## Al₃BP₄ (P4̄3m)
CHGNet 0.3.0 (machine-learned potential) results
V/N: 18.6 Å3/atom

## HfSSe (P3m1)
PBE+D3(BJ) results
lattice constant a: 3.655 Å
cell length c: 29.62 Å

## Al₂As₃In₂P (Amm2)
PW91 results
energy relative to the composition-weighted average of In₄PAs₃ and Al₄PAs₃ in their Amm2 forms: 14.98 meV per atom

## Al₅IrNi₂Pt₂ (Cm)
WC results
remark: doubtful: it includes the strain energy of another functional's geometry
ΔHf: -0.76 eV per atom

## (010)-oriented Ni₃Pd surface (P2₁/m), 7.2 Å film
GGA-PBEsol results
surface formation energy: 2.31 J/m^2

## L12 ScAl3 (Pm-3m), (111) surface, 9.4 Å film
r²SCAN results
work function: 4.36 eV

## Hg₂STe₂Zn (Imm2)
RPBE results
theoretical energy gap: 0.00 eV

## PtTe (R3̄m), nanosheet, 1 layer
r²SCAN results
remark: doubtful: it includes the strain energy of another functional's geometry
ΔHf: -0.34 eV per atom